First-principles data

MACE-MPA-0 (machine-learned potential) predicts that Sr6S5Se (space group C2/m) (+0.75% biaxial strain in the (001) plane) has a volume of 28.7 Å³/atom.
vdW-DF3-opt2 predicts that AgIrTi₄ (space group P4/mmm, No. 123) (at p = 4 GPa) has a volume of 15.7 Å³/atom.
LDA gives I₆SnSr₂ (space group C2/m, No. 12) a lowest optical phonon frequency at Γ (imaginary shown as negative) of 12.60 cm⁻¹.
r2SCAN gives BrCa₂Cl₂O₂ (space group C2/m, No. 12) a calculated density of 2.893 g/cm³, an average nearest-neighbor distance ⟨d_NN⟩ of 2.281 Å, an a-axis length of 12.84 Å, a cell length b of 4.309 Å, a length of lattice vector c of 5.462 Å and a lattice parameter β (conventional cell) of 92.39 °.
SOGGA gives Zn₅Zr (space group P2/m, No. 10) an average DOS within approximately ±0.4 eV of the Fermi level of 0.381 states/eV per atom.
vdW-DF predicts that HfSnS2Te2 (space group P3m1) has a volume of 29.9 Å³/atom.
WC gives NiPtGe (space group F-43m) (on the lattice of PdPtGe) a calculated band gap of 0.00 eV.
PBEsol gives BaCdLa₂O₅ (space group Immm, No. 71) an enthalpy of formation of -2.67 eV/atom.
HSE06 gives NbMn4Pb (space group F-43m) (remark: without LO-TO splitting) a top zone-centre optical mode of 352 cm⁻¹.
LDA predicts that Al₄As₃GaN₂ (space group R3m, No. 160) (-0.75% equibiaxial strain in (0001)) has an average DOS within approximately ±0.2 eV of the Fermi level of 0.077 states/eV per atom, a total energy per atom referenced to zero strain of 1.158 meV atom⁻¹ and a direction-averaged in-plane stress σ_ip (positive for tension) of -1.401 GPa.
PBEsol predicts that PtRu₂Y₃ (space group P4/mmm, No. 123) (remark: without LO-TO splitting) has a top zone-centre optical mode of 220 cm⁻¹.
SevenNet-0 (machine-learned potential) gives AuCuRb₂Se₂ (space group C2/m, No. 12) a bulk modulus B_0 of 16 GPa.
SevenNet-0 (machine-learned potential) predicts that AsBiOZn (space group R-3m, No. 166) has a lowest optical phonon frequency at Γ (imaginary shown as negative) of 32.00 cm⁻¹.
HLE17 predicts that Sr2CdO3 (space group I4/mmm) has an effective mass of electrons of 0.40 m_0.
PET-OMat-S (machine-learned potential) predicts that Zr6AuSn (space group Pm-3) has a bulk modulus B_0 of 108 GPa.
HSE06 gives SeSiTh (space group I4/mmm, No. 139) (shear strain of +4.5% between the [110] and [001] directions) a calculated band gap of 0.00 eV.
HSE06 predicts that ordered Sc₀.₅Al₀.₅N (space group Cm, No. 8) (in the ScGaN₂ lattice) has a calculated minimum vertical band gap of 3.923 eV.
PBEsol predicts that ordered Ga₀.₂Al₀.₈P (space group I-4, No. 82) (-0.8% equibiaxial strain in (001)) has a lowest optical phonon frequency at Γ (imaginary shown as negative) of 131.9 cm⁻¹, a κ_l,avg (300 K) of 36.56 W/(m·K), a κ_L (⊥ c, 300 K) of 36.81 W/(m·K), a κ_ph ∥ c at 300 K of 36.07 W/(m·K) and a lattice thermal conductivity (κ_xx + κ_yy + κ_zz)/3 at 300 K with one isotope per element of 37.26 W/(m·K).
MACE-MPA-0 (machine-learned potential) gives PdCoIn2 (space group Fm-3m) an enthalpy of formation of -0.15 eV/atom.
r2SCAN+rVV10 predicts that Ag3TiF7 (space group Cm) has an enthalpy of formation of -2.32 eV/atom.
TM predicts that AlNbO4 (space group I41md) (+0.75% shear strain between [001] and [100]) has a total energy per atom referenced to zero strain of 0.156 meV atom⁻¹ and a shear stress τ of 0.664 GPa.
r2SCAN predicts that Au₈MnSc₂Ti (space group I4/mmm, No. 139) has a magnetic moment of 0.38 μB per atom.
PBEsol predicts that CaLa₂Mg (space group P4mm, No. 99) (in the CaLa₂Zn lattice) has a ρλ perpendicular to the c-axis of 13.82 10⁻¹⁶ Ω m² and a ρλ product along [001] of 19.76 10⁻¹⁶ Ω m².
LDA predicts that AlCdPSe (space group R3m, No. 160) (remark: without LO-TO splitting) has a top zone-centre optical mode of 412 cm⁻¹.